elementary step CC(C)O* + * → CCO* + C* on Ru(10-15)
functional: harmonic transition-state theory on RPBE//rev-vdW-DF2
lg(k_fwd/s⁻¹) at 200 °C: 5.3
lg(k_fwd/s⁻¹) at 300 °C: 6.7
lg(k_fwd/s⁻¹) at 400 °C: 7.8
log10 of the reverse rate constant in s⁻¹ at 300 °C, per site at unit coverages: -0.6

H-transfer step from adsorbed MoO(OH)Cl2 to the Mo(111) surface, MoO(OH)Cl2* → MoO2Cl2* + H*
functional: harmonic transition-state theory on rev-vdW-DF2
remark: this method missed its lab check on barriers
lg(k_fwd/s⁻¹) at 200 °C: 5.0
lg(k_fwd/s⁻¹) at 300 °C: 6.4
lg(k_fwd/s⁻¹) at 400 °C: 7.3
log10 of the reverse rate constant in s⁻¹ at 300 °C, per site at unit coverages: 0.7